Computed values

MS1 gives the Na<sub>Al</sub> defect in magnesium aluminium oxide (Cmcm) (12.5% Na) a total magnetic moment per cell of 1.998 μ_B and a highest spin magnetic moment among all atomic sites of 0.534 μ_B.
LDA gives the Cr<sub>4</sub>Ni(010) surface (Fmmm) (7.7 Å film) a work function Φ of 4.58 eV.
r²SCAN+SOC gives the (100) surface of Na2BaSiSe4 (I-42m) (11.1 Å film) (remark: doubtful: it includes the strain energy of another functional's geometry) a surface energy σ of 0.35 J m-2.
HSE06 predicts that In2Al5GaSb2As6 (Fmm2) has a mean nearest-neighbour (NN) distance of gallium for a coordination number of 4 of 2.563 Å.
LDA gives the CoCu<sub>2</sub>Al<sub>4</sub>(010) surface (Cm) (6.9 Å film) a work function Φ of 4.41 eV.
r2SCAN predicts that the V<sub>Cu</sub><sup>0</sup> defect (8-fold site) in MgLa<sub>2</sub>Cu<sub>3</sub>Zn<sub>4</sub> (P-4m2) (30-atom cell) (remark: doubtful: the cells may differ in a second way, such as a distortion that only some of them made, so their differences needn't come from the stated change) has a near-Fermi-level density of states (DOS, window half-width ≈ 0.4 eV) of 0.666 states/eV per atom.
HSE12 predicts that a slab model of the (11-20) surface of hafnium(III) nitride (about 8 Å thick) has a work function Φ of 3.70 eV.
PBEsol gives Pb substituting for Sn in ZnSnPSb (I212121) (1 in 8) a theoretical energy separation between the highest filled and lowest empty states of 0.000 eV.
MACE-MPA-0 (machine-learned potential) gives Ag2Bi2ZrO4Se2 (I4/mmm) a volume per atom of 16.8 A^3/atom.
PET-MAD-S 1.6 (machine-learned potential) gives the P<sub>S</sub> defect in dititanium trisulfide (R-3) (1 in 18) an energy of substitution of 1.41 eV.
PBEsol predicts that the Ge<sub>Sn</sub> defect in Ti<sub>5</sub>Ga<sub>2</sub>Sn (Fmmm) (1 in 4) has an energy of substitution of -0.73 eV.
HSE06 predicts that Ti<sub>6</sub>TlSnC<sub>2</sub> (Fm-3m) has a bulk modulus of 167 GPa.